boundary diffusion of F in hcp Ru along the (11-24)[1-100] symmetric tilt boundary was studied in RPBE (remark: the same calculation in r2SCAN missed its lab check), where its E_seg relative to the most stable bulk Ru site (negative = bound) equals -1.76 eV.